First-principles data

| formula | symmetry | functional | result | experimental value |
|---|---|---|---|---|
| TiGeO4 | No. 18 | PBEsol | mass per unit volume 5.27 g cm⁻³ | - |
| GeS2 | No. 122 | r2SCAN | mass per unit volume 3.12 g cm⁻³; E_compound − E_competing phases 7 meV atom⁻¹; cohesive energy (E_coh) 3.66 eV atom⁻¹ | GeS2 (phase not stated): density 2.94 g/cm³ (287 K), cohesive energy 3.63 eV per atom (heats of formation) |
| ThGeTe4 | No. 36 | r2SCAN+D4 | mass per unit volume 6.59 g cm⁻³; E_compound − E_competing phases 32 meV atom⁻¹ | - |
| La3Th | No. 139 | r2SCAN+rVV10 | mass per unit volume 7.92 g cm⁻³; E_compound − E_competing phases 53 meV atom⁻¹; cohesive energy (E_coh) 4.71 eV atom⁻¹ | - |